Simulation summary

Within DFT (r2SCAN), TaNb2Ru [P4/mmm, #123] is found to have a volume of 16.7 Å³ per atom.